LDA predicts that Mn3Ni (Pm-3m) (remark: doubtful) has an average DOS within approximately ±0.2 eV of the Fermi level of 1.290 states/eV per atom and a mean Fermi velocity ⟨vF⟩ of 2.797 10⁵ m/s.
rev-vdW-DF2 gives trigonal HfSnS4 (P-3m1) (under biaxial strain of +0.5% in the (0001) plane) a computed Eg of 0.88 eV.